First-principles data

compound, space group, functional, G-modulus [GPa], E [GPa]
Ni5CoS4, C2, GGA-PBEsol, 60, 160
Cd1 In1, P4/mmm, r²SCAN+rVV10, 4, 13
Ge1 Ni1 O7 Si2, P1, r²SCAN+U, 94, 242
B3 Cd1 Hf1 Li1, P-3m1, r²SCAN, 52, 130
Bi2 O8 Si1 Te1, P-1, r²SCAN+rVV10, 85, 212
C4 Ta1 V5, C2/m, r²SCAN, 121, 312
Cs5SnP3, Pnma, r²SCAN, 6, 15
La1 O3, Cmcm, r²SCAN, 38, 101
Ba2 Bi1 Cd1 O6, Fm-3m, r²SCAN, 57, 146
nickel metavanadate (NiV2O6), P21/c, r²SCAN+U, 58, 152
Hf1 Mo4 Nb7, P-3m1, GGA-PBEsol, 45, 126
Al1 B1 O5 Ti1, P21/c, r²SCAN+U, 119, 298